First-principles data

| formula | symmetry | system | method | remark | result |
|---|---|---|---|---|---|
| Au | Fm-3m | Pt migration by the vacancy mechanism, path: the lowest for long-range travel, on Au's site, paired with a vacancy of Au | RPBE | a rival form or path lies close; the same calculation in PBEsol missed its lab check | lowest eigenvalue of the saddle-point elastic dipole tensor relative to the orientation-averaged ground state (positive for lattice expansion) 0.7 eV; middle eigenvalue of ΔP = P_saddle − ⟨P_ground state⟩, with ⟨ ⟩ the average over orientations (positive for lattice expansion) 1.7 eV; largest principal value of the saddle-point elastic dipole tensor relative to the orientationally averaged ground-state dipole tensor (positive for lattice expansion) 6.5 eV |
| the gas-phase ion-pair formation e⁻ + GaMe3(NMe3) → GaMe3⁻ + NMe3⁺ + e⁻ | - | - | PBE0-D3(BJ)//ωB97X-D3(BJ) | not checked against measurements | minimum energy thermochemically required for the reaction at 0 K 8.51 eV |
| the gas-phase dissociative electron attachment e⁻ + Sn(CH2tBu)Cl3 → SnCl3⁻ + CH2tBu | - | - | ωB97M-V//ωB97X-D3(BJ) | not checked against measurements | minimum energy thermochemically required for the reaction at 0 K -1.18 eV |
| hydroxylated α-Al2O3(0001) slab bearing 15.3 bridging OH per square nanometer of surface | - | loss peak (mostly the O-H stretch of OH bonded to two Al; the lower in wavenumber of 2 such) in the infrared difference spectrum (after less before, reacting groups only, field normal to the surface, 20 cm-1 line width) of the step O-H* + HfCl4 → O-HfCl3* + HCl, in-plane cell area of 1.4 nm² | r²SCAN+rVV10 | not checked against measurements; the product may have lower forms | decrease in IR intensity per cell (single-line equivalent, matched by peak height) 16 km/mol |
| hexagonal carborundum (SiC) | P6_3mc | single Shockley stacking fault (1SSF) (4,2) on the (0001) plane, 6H stacking, Zhdanov sequence taken in the direction of the Si face, electron density of 2×10²⁰ /cm³ in the conduction band | DFT (r2SCAN) | not checked against measurements | fault energy per unit area -9.5 mJ/m² |
| Ru(CH2CHCH2)(a) → Ru(CH2CHCH)(a) + H(a) on the Ru(0001) facet | - | - | harmonic transition-state theory on optB88-vdW//rev-vdW-DF2 | the same calculation in rev-vdW-DF2 missed its lab check on barriers | log10 of the forward rate coefficient in s⁻¹ at 200 °C 7.8; log10 of the forward rate coefficient in s⁻¹ at 300 °C 8.5; log10 of the forward rate coefficient in s⁻¹ at 400 °C 9.0; base-10 logarithm of the per-site reverse rate constant in s⁻¹ at 300 °C and unit coverages 7.6 |
| rearranged form of fluorinated wurtzite ZnO(10-10), with F, after adsorbing 4.5 HF per nm² | - | removal of one surface atom as ZnF2(g), 1.34 nm² cell | RPBE//r²SCAN+rVV10 | not checked against measurements; a rebuilt layer, which a real surface needn't reach; an upper bound | removal energy at the easiest site found, with any ligands taken from the surface 0.43 eV |
| (101) surface of α-cristobalite SiO2 with 4.9 Q³ silanols/nm² | - | band of the O-H stretch of weakly hydrogen-bonded OH bonded to Si (one mode per cell) at the reacting site before the step O-HfCl3* + H2S → O-HfCl2(SH)* + HCl (earlier: HfCl4 binds at O-H and loses Cl as HCl), in-plane cell area of 1.6 nm² | rev-vdW-DF2 | such values missed their lab check in r2SCAN+rVV10 | ν̃_harm 3487 cm-1 |
| Mo(NH)I3 adsorbed on Mo/N-terminated β-Mo2N(001) | - | - | RPBE//rev-vdW-DF2 | the same calculation in rev-vdW-DF2 missed its lab check; the program warned about an electronic state; some starts fell apart, so it may be short-lived | formation energy ΔEf with respect to solid molybdenum and gaseous HI, NH3 and H2 -3.94 eV |
| NiSi(010) (clean surface, Pnma indexing, b = shortest axis) | - | surface Si atom (bonded to 4 Ni and Si, and to Cl of the adsorbate; 0.1 Å above the adsorbate-free surface's top heavy atom) beside reacted MoOCl4 (split into Cl3MoO (on Ni and Si) and Cl (on Si)), surface coverage 0.89 nm⁻² | PBEsol ΔSCF on r²SCAN+rVV10 geometries | its lab check passed, but had no case like this; the thin slab distorts; the surface is metastable, as it has a lower form; other products may be lower | EB(Si 2p3/2) (EF = 0, calibrated to one experimental line) 99.95 eV; EB(Si 2p3/2) − EB(substrate Si 2p3/2) 0.19 eV |
| Er-substituted wurtzite AlN (16.7% cation-site substitution) | - | cell and ions relaxed to zero stress, single Al40Er8N48 SQS cell | DFT (LDA) | the same calculation in r2SCAN+rVV10 missed its lab check | thickness-extensional coupling factor squared, k_t² 12.0 % |
| amorphous InGaZnO4 | - | O atom (bonded to 2 Ga and 1 Zn; 2.91 Å from the defect) at an O vacancy holding two H (charge +2; as one H on metal and a hydroxyl; the missing O was bonded to 3 In and 1 Ga; nearest metals In at 2.1 Å, In at 2.2 Å, Ga at 2.3 Å, In at 2.4 Å and Ga at 3.4 Å) | LAK on r²SCAN geometries | such values missed their lab check; a learned potential made the glass | oxygen-17 quadrupolar coupling C_Q 5.01 MHz |
| first transition state in the aqueous cleavage of the Ti-N bond of Ti(OH)3-NHTi(OH)3 (a cluster model of the oxidised surface of a nitride of Ti) by HF with H3O⁺ | - | 3 further explicit waters, etchant at 1 mol/L, its parts already together, a path on which the metal first binds the new group; at this point: Ti-F forms | ωB97M-V/SMD//B3LYP-D4 | - | Ti-N Wiberg bond order (bond to the leaving group) 0.58; intrinsic atomic orbital (IAO) charge on the Ti center 1.53 e; intrinsic atomic orbital (IAO) charge of the departing nitrogen -0.91 e; Wiberg index of the developing Ti···F bond 0.06 |
| cubic IrAl | Pm-3m | self-supporting film (orientation (111), thickness 3.03 nm), 35 atomic layers, Al-terminated on both sides, T = 300 K, transport along [10-1] | DFT (r2SCAN) | not checked against measurements | ballistic conductance per unit width for a Fermi level shift of -0.2 eV 13.3 G₀/nm; ballistic conductance per unit width for a Fermi level shift of -0.1 eV 12.1 G₀/nm; ballistic conductance per unit width for a Fermi level shift of +0.1 eV 11.6 G₀/nm; ballistic conductance per unit width for a Fermi level shift of +0.2 eV 11.4 G₀/nm |
| amorphous In-Ga mixed oxide with a molar In-to-Ga ratio of 1:2 | - | O atom (of a hydroxyl; neighbours In at 2.09 Å (which has 5 O), In at 2.15 Å (6 O); H at 0.977 Å; 0.98 Å from the defect) at an O vacancy holding two H (charge +2; as one H on metal and a hydroxyl; the missing O was bonded to 1 In and 2 Ga; nearest metals Ga at 1.8 Å, In at 2.1 Å, Ga at 2.2 Å, In at 3.3 Å and Ga at 3.6 Å) | HSE06 ΔSCF on r²SCAN geometries | a learned potential made the glass; the structure isn't a minimum in HSE06; without the cell's charged background, about 0.2 eV higher per unit of positive charge | ΔBE(O 1s) relative to the O mean in the defect-free film 0.67 eV |
| a-InGaZnO (In:Ga:Zn = 2:1:2) | - | Zn atom (bonded to 5 O; 3.54 Å from the defect) at interstitial H (charge +1; as a hydroxyl; nearest metals Ga at 2.3 Å, Ga at 2.5 Å, Zn at 2.7 Å, Ga at 3.3 Å and In at 3.3 Å) | DFT (r2SCAN) | such values missed their lab check; a learned potential made the glass; includes a lasting rearrangement of the glass | ⁶⁷Zn C_Q -24.7 MHz; electric field gradient asymmetry parameter 0.88 |